Computed values

Calculations on one Ne atom in LaAlO₃ in the amorphous state with r2SCAN+rVV10 (remark: not checked against measurements; a learned potential made the glass; in some cells the top is approximate, as no saddle converged) yield a barrier to permeation (highest point of the easiest path through the glass, relative to the free gas, median over 5 cells) of 1.80 eV and a barrier to permeation with zero-point energy (highest point of the easiest path through the glass, relative to the free gas, median over 5 cells) of 1.83 eV. Calculations on the reaction Zr(C2H5)3* + F* → Zr vacancy + ZrF(C2H5)3(g) at a top Zr atom (originally bonded to 6 F; already out on the surface, 6.4 Å from its lattice site) on fluorinated (1̄11) surface of monoclinic ZrO₂ with 18.0 F atoms per nm² (surface: rebuilt, cell area: 1.33 nm²) with rev-vdW-DF2//r2SCAN+rVV10 (remark: not checked against measurements; the last uptake includes an O atom's return to its site; the surface has many rebuilt forms, and lower ones may exist; the surface is metastable, as it has a lower form) yield a desorption energy of the etch product of 2.02 eV. With RPBE//r2SCAN+rVV10, we obtain for the reaction H(g) → H(surface) on H-adsorbed NbN(100) (θ = 15.5 H/nm², initially adsorbate-free surface) (in-plane supercell area: 0.78 nm2) (remark: not checked against measurements; a rebuilt layer, which a real surface needn't reach) a mean reaction energy (from zero up to this coverage) of -2.31 eV. With RPBE, we obtain for the Σ9 (221)[1-10] symmetric tilt grain boundary in fcc Ir (pulled along its normal at 0 K with the lateral lattice held, 76-site bicrystal 5.4 Å across at its narrowest with boundaries 13 Å apart, 450 eV cutoff, strain counted from the clean bicrystal's length, tension positive) a normal stress (at 0% strain) of 0.0 GPa, a normal stress (at 3% strain) of 13.6 GPa, a normal stress (at 6% strain) of 23.7 GPa and a normal stress (at 9% strain) of 28.6 GPa. With RPBE//rev-vdW-DF2, we obtain for the reaction Ru(EtCp)(dmpd)* → Ru(dmpd)* + (EtCp)* on Ru(10-11) (dmpd: 2,4-dimethylpentadienyl) (remark: this method puts whole depositions too far uphill) a reaction energy (each species adsorbed separately) of -2.46 eV. With r2SCAN+rVV10//rev-vdW-DF2, we obtain for the reaction 1/2 [Cu(iPr-amd)]2(g) + 1/4 O2(g) → Cu(s) + CH3CH(CH3)NC(CH3)NC(CH3)CH3(g) + 1/2 H2O(g) (iPr-amd: N,N'-diisopropylacetamidinate) (remark: this method missed its lab check, putting depositions too far uphill) an electronic reaction energy of -0.72 eV, a reaction free energy with each gas at 1 bar (200 °C) of -1.54 eV, a reaction free energy with each gas at 1 bar (300 °C) of -1.69 eV and a reaction free energy with each gas at 1 bar (400 °C) of -1.85 eV. Calculations on the reaction Zr-O + NH3 → Zr-NH2 + H-O of one molecule with one Zr-O bond in amorphous ZrSiO4 (at one 1.99 Å bond picked as typical, with the attacked Zr bonded to 6 O, and the leaving O to 3 Zr at angles of 107° and 119° to the bond, in the product) with r2SCAN+rVV10 (remark: a learned potential made the glass; other bonds change too; the attacked bond doesn't fully break) yield a distance from the attacked Zr to the leaving O of 2.23 Å, a distance from the attacked Zr to the molecule's N of 2.22 Å, a distance from the molecule's N to the transferred H of 2.57 Å and a distance from the leaving O to the transferred H of 1.01 Å. Calculations on the band of the antisymmetric deformation of CH3 bonded to N (the lower in wavenumber of 2 such; 2 modes per cell) at the reacting site before the step NMe2* + H* → HNMe2 (earlier: HNMe2 dissociates at a bond to H) on clean Mo(110) (slab model with a cell area of 1.1 nm²) with DFT (PBEsol) (remark: not checked against measurements) yield an infrared intensity (per cell, field normal to the surface) of 0.0 km/mol.